Computed values

Σ3 symmetric tilt grain boundary with (111) boundary plane and [1-10] tilt axis in CsCl-type RuAl, bicrystal model of 28 sites under tension normal to the boundary plane, in-plane strain held at zero, 0 K, min. width 4.2 Å, boundary-to-boundary distance 12 Å, 450 eV basis cutoff | r2SCAN meta-GGA | mean lateral stress at the peak normal stress (tension positive) 14.0 GPa | in-plane shear stress on the boundary at peak normal stress 0.0 GPa